compound	space group	case	functional	remark	result
ReS6Se2Ta3	Cm	point defect P_Se, 1 out of 4	rVV10	-	mean density of states in a window of roughly ±0.4 eV centred on EF 0.366 states/eV per atom
AlV3Zn3	P63/m	-	BLYP	doubtful: it includes the strain energy of another functional's geometry	formation energy per atom -0.1 eV per atom
AcBiK2Se4	P2/m	point defect La_Ac, 1 out of 4	r²SCAN	-	substitutional energy -0.1 eV
AgHS(110) slab	Ama2	d_slab = 4.3 Å	r²SCAN	-	electron affinity 2.4 eV
CPbTi2	C2/m	-	HSE12s	-	elastic-constant Debye temperature TD 351.6 K
AsNaSr	F-43m	-	GGA-PBEsol	-	GH 17.58 GPa; modulus of elasticity (Hill average) 44.45 GPa; elastic stiffness coefficient c11 61.20 GPa; elastic stiffness coefficient c12 16.52 GPa; elastic stiffness coefficient c44 14.97 GPa
BrCaI2Rb(010) slab	P21/m	d_slab = 9.2 Å	HSE	-	mean NN distance 3.048 Å; geometric slab thickness excluding atomic radii 9.049 Å; minimum nearest-neighbour distance 2.742 Å
B2 TiCo	Pm-3m	Bi substituting for Co, 1 in 16	r²SCAN	-	mean density of states in a window of roughly ±0.4 eV centred on EF 0.727 states/eV per atom; spin polarization near EF 60.95 %; maximum local spin moment 1.527 μB
AuFePt2	-	(11-20) film, thickness ≈ 8 Å, Cu substituted for the outermost Au	r²SCAN	-	magnetization M 1.0 Bohr magnetons per atom
Sr2Sb2O7 (strontium pyroantimonate)	Cmcm	-	AM05	doubtful: it includes the strain energy of another functional's geometry	formation energy per atom -1.9 eV per atom
IrO3Sr2(100) slab	Immm	d_slab = 5.5 Å	vdW-DF-cx	-	calculated bandgap energy 0.0 eV
ZrTi3N4	Cmmm	-	GGA-PBEsol	-	mean density of states in a window of roughly ±0.4 eV centred on EF 0.405 states/eV per atom